Calculated properties

Al6PAs5 [#6]; GFN1-xTB (tight binding); lowest optical phonon at the zone centre (negative if imaginary): 44.56 cm⁻¹
W4Ni3 [#42]; PET-OMat-S (machine-learned potential); lowest optical phonon at the zone centre (negative if imaginary): 44.05 cm⁻¹
La3TiSc2O9 [#65]; MACE-MPA-0 (machine-learned potential); lowest optical phonon at the zone centre (negative if imaginary): -163.8 cm⁻¹
Ba3Mg2Hf3Bi10 [#38]; PET-OMat-S (machine-learned potential); lowest optical phonon at the zone centre (negative if imaginary): -36.13 cm⁻¹